First-principles data

When a Zn_{Sb} center in BiSbTe3 (space group P2/m, no. 10) (ordered phase of the alloy) is calculated with DFT-HSE06, the shortest Zn–Te bond length, q = -1 is 2.62 Å and the distance of the Zn atom from the lattice site, charge -1 is 1.15 Å.